| Formula | Functional | d(Al–F) at the transition state for the bond being cleaved [Å] | ν‡ (magnitude of the imaginary frequency, fixed slab) [cm^-1] | net adsorbate charge at the transition state from Bader analysis [e] | ΔZPE‡ (forward) [eV] |
|---|---|---|---|---|---|
| surface reaction Al(N(CH3)2)F(ads) → Al(N(CH3)2)(ads) + F(ads) on Al3Ta(110) with Al termination | rev-vdW-DF2 | 3.36 | 97 | -1.17 | -0.02 |